Calculated properties

- Ga3IrSc3 [C2/m, #12], Ir-193 Moessbauer spectrometry: r2SCAN isomeric shift of iridium referred to Ir metal 1.21 mm/s